gaseous SbCl2(NiPr2), name: dichloro(diisopropylamido)antimony
functional: r²SCAN-D4//ωB97X-D3(BJ)
remark: not checked against measurements; the ion is at best metastable
adiabatic ionization energy: 7.50 eV

gaseous Ag(MeCp), name: (methylcyclopentadienyl)silver
functional: PBE0-D3(BJ)//ωB97X-D3(BJ)
remark: not checked against measurements
adiabatic ionization energy: 6.83 eV